Computed values

| crystal | space group | case | theory | remark | result | lab value |
|---|---|---|---|---|---|---|
| WMoS3Te | P3m1 | Sb substituting for W, 1 in 4 | PET-OMat-S+D3(BJ) (machine-learned potential) | - | substitution energy 4.5 eV | - |
| LaLuB12 | Fm-3m | - | PBEsol | - | cell volume per atom 10 A^3/atom | - |
| ZrTiO4 | P2_12_12 | (001) slab, 11.4 Å film | rigid-ion Morse (force field) | - | E_surf 3.8 J/m2 | - |
| B33 ZrNi | Cmcm | (010) slab, 9.9 Å film | PBE | - | vacuum work function 3.6 eV | - |
| FeVO4 | Cmcm | tin at the vanadium position, 1 in 6 | PBE | not the ground state; doubtful | substitution energy 4.7 eV | - |
| CdZn3O4 | Cm | (010) surface, 5.0 Å film | PBEsol | - | E_surf 0.9 J/m2 | - |
| La2YScO6 | Pm | - | PBE | - | mass density 5.029 g/cc; mean NN distance 2.159 Å; unit-cell parameter a 6.343 Å; lattice parameter b 4.048 Å; unit-cell parameter c 6.757 Å; lattice angle β of the conventional cell 105.0 degrees | - |
| LiCa4GaAs4 | Cm | (010) surface, 8.5 Å film | PBE | - | calculated direct gap Eg,dir 0.469 eV | - |
| CuZnSn | Fmmm | - | PBE | - | average DOS within approximately ±0.2 eV of the Fermi level 0.293 states/eV per atom | - |
| Sr3HfTa2O9 | Cmmm | - | r2SCAN | - | mass density 7.838 g/cc; mean NN distance 2.189 Å; unit-cell parameter a 5.750 Å; lattice parameter b 17.22 Å; unit-cell parameter c 4.053 Å; average nearest-neighbor distance around Ta (CN = 6) 2.020 Å | - |
| CuAl3 | P4/mmm | neutral copper vacancy, 32-atom cell, Cu-rich | PET-OMAD-S (machine-learned potential) | - | defect formation energy 0.7 eV | - |
| SiO2 | Pna2_1 | (010) slab, 7.0 Å film | HSE06@PBE | - | EA 3.8 eV | SiO2 (phase not stated): electron affinity = 0.9 eV |
| HfZrO4 | I-4m2 | (100) slab, 8.0 Å film | vdW-DF-C09 | - | EA 2.9 eV | - |
| CoPt2Ni | Pmmm | (110) surface, 6.5 Å film | r2SCAN | - | vacuum work function 5.0 eV | - |
| SrAg2Ga | R-3m | calcium at the strontium position, 25% Ca | r2SCAN | - | average DOS within approximately ±0.4 eV of the Fermi level 0.445 states/eV per atom | - |
| In2TeS | Pmn2_1 | (110) slab, 7.8 Å film | TPSS | - | EA 4.6 eV | - |